DFT results

At the GW (G0W0 from HSE06) level, Ag2ZnF4 [I4/mmm] shows a computed smallest direct gap of 5.055 eV.
At the HSE03 level, Ca3WO6 [Fm-3m] (at 3 GPa) shows a computed smallest direct gap of 4.021 eV.